Computed values

## hafnium titanium vanadium nitride HfTiVN3 (#156), neutral hafnium vacancy, 24-atom host supercell
PBEsol results
electronic density of states near the Fermi level (within about 0.4 eV): 0.392 states/eV per atom
total spin magnetic moment of the cell: 0.000 Bohr magnetons
maximum atom-resolved spin moment: 0.001 Bohr magnetons